Simulation summary

SnSi3 (space group P-3m1), external pressure of 1.5 GPa by r²SCAN => lattice constant a 4.000 Å, lattice constant c 13.30 Å, density 3.659 g/cm³, mean distance to the nearest neighbour 2.406 Å, shortest distance from Sn to its first shell of neighbours 2.513 Å, longest distance from Sn to its first shell of neighbours 2.592 Å